Q: What does r2SCAN+rVV10 give for Pb<sub>2</sub>Cu(BO<sub>3</sub>)<sub>2</sub> (space group C2/m)?
A: The modulus of rigidity (G) is 28 GPa and the elastic modulus is 76 GPa.

Task: estimate the r2SCAN result for NiAuTe<sub>2</sub> (space group P-3m1) (non-spin-polarized).
Answer: modulus of rigidity (G) 15 GPa and elastic modulus 42 GPa

Q: What does r2SCAN give for CsPaOCl<sub>4</sub> (space group P4/mcc) (non-spin-polarized)?
A: The modulus of rigidity (G) is 9.7 GPa and the elastic modulus is 24.7 GPa.

Q: What does r2SCAN give for LaZnSb<sub>2</sub> (space group P4/nmm)?
A: The modulus of rigidity (G) is 18 GPa and the elastic modulus is 49 GPa.

Q: What does r2SCAN give for TiVNi (space group Cmcm)?
A: The modulus of rigidity (G) is 57 GPa and the elastic modulus is 152 GPa.

Q: What does r2SCAN give for LaRuSi (space group P4/nmm)?
A: The modulus of rigidity (G) is 41 GPa and the elastic modulus is 103 GPa.

Task: estimate the r2SCAN result for TiTaIr<sub>6</sub>B (space group P4/nmm).
Answer: modulus of rigidity (G) 155 GPa and elastic modulus 400 GPa

Task: estimate the r2SCAN result for B20 PtGa.
Answer: modulus of rigidity (G) 62 GPa and elastic modulus 169 GPa

Q: What does r2SCAN+rVV10 give for EuCdSn (space group P-62m)?
A: The modulus of rigidity (G) is 31 GPa and the elastic modulus is 77 GPa.

Q: What does r2SCAN give for inverse perovskite Sc<sub>3</sub>AlN?
A: The modulus of rigidity (G) is 94 GPa and the elastic modulus is 222 GPa.
Measurements on it find a Young's modulus of 249 GPa (cubic).

Task: estimate the r2SCAN+rVV10 result for LaCuMgS<sub>3</sub> (space group Cmcm).
Answer: modulus of rigidity (G) 39 GPa and elastic modulus 102 GPa

Q: What does r2SCAN give for Eu<sub>2</sub>Co<sub>3</sub>RuP<sub>4</sub> (space group C222)?
A: The modulus of rigidity (G) is 55 GPa and the elastic modulus is 137 GPa.

Q: What does r2SCAN+rVV10 give for Cs2Zn(SeO3)2 (space group R-3m)?
A: The modulus of rigidity (G) is 24 GPa and the elastic modulus is 63 GPa.

Task: estimate the r2SCAN+rVV10 result for YPS (space group Pnma).
Answer: modulus of rigidity (G) 58 GPa and elastic modulus 144 GPa

Q: What does PBE give for CrH<sub>2</sub> (chromium(II) hydride) (space group Fm-3m) (non-spin-polarized)?
A: The modulus of rigidity (G) is 103 GPa and the elastic modulus is 264 GPa.

Q: What does r2SCAN+rVV10 give for AuInTe<sub>2</sub> (space group I-42m)?
A: The modulus of rigidity (G) is 8.9 GPa and the elastic modulus is 23.7 GPa.